Calculated properties

amorphous In-Ga-Zn oxide (In:Ga:Zn = 2:1:3), O atom (bonded to 4 Zn; 2.99 Å from the defect) at an O vacancy (charge +2; the missing O was bonded to 1 In, 1 Ga and 2 Zn; nearest metals Zn at 2.1 Å, Zn at 2.3 Å, In at 2.4 Å, Ga at 2.4 Å and Zn at 3.3 Å)
functional: r²SCAN
remark: not checked against measurements; a learned potential made the glass; without the cell's charged background, about 0.2 eV higher per unit of positive charge; with the core hole its sign may differ
initial-state O 1s binding-energy shift (relative to its element's mean in the defect-free film): 0.01 eV
initial-state O 1s binding-energy shift (relative to the same atom without the defect): 0.43 eV

amorphous phase of In-Ga-Zn-O with 1:4:1 cation stoichiometry, O atom (bonded to 1 In and 2 Ga; 2.63 Å from the defect) at interstitial H (charge -1; as H on metal; nearest metals Ga at 1.7 Å, Zn at 1.8 Å, Ga at 2.8 Å, Ga at 3.0 Å and Ga at 3.1 Å)
functional: r²SCAN
remark: not checked against measurements; a learned potential made the glass; usually not the lowest form at this charge; without the cell's charged background, about 0.2 eV higher per unit of positive charge; with the core hole its sign may differ
initial-state O 1s binding-energy shift (relative to its element's mean in the defect-free film): -0.79 eV
initial-state O 1s binding-energy shift (relative to the same atom without the defect): -0.44 eV